First-principles data

CaMgCuS3 [P-62m] by r²SCAN (remark: doubtful: it includes the strain energy of another functional's geometry) => energy relative to the P-6 order 6.739 meV/atom
CrNbVN3 [P-62m] by GGA-PBEsol (remark: doubtful: it includes the strain energy of another functional's geometry) => energy relative to the P-6 order -8.594 meV/atom
hexagonal N₃TaTiW [P6̄2m, #189] by GGA-PBE (remark: doubtful: it includes the strain energy of another functional's geometry) => energy relative to the P-6 order 2.699 meV/atom
hexagonal N₃NbTaTi [P6̄2m, #189] by rSCAN (remark: doubtful: it includes the strain energy of another functional's geometry) => energy relative to the P-6 order -3.903 meV/atom